4H-silicon carbide, pair made of Ti replacing Si and N at an interstitial site (Ti_Si–N_i), 4H polytype, charge +2, Cs symmetry, atom: the defect's N, with 1 C, 1 Si and 1 Ti as neighbours / r2SCAN meta-GGA / on-site force constant along the stiffest axis (all other atoms fixed): 61.4 eV/Å² / on-site IFC (intermediate axis, other atoms fixed): 14.5 eV/Å² / smallest eigenvalue of the on-site force-constant matrix with all other atoms held fixed: 5.67 eV/Å²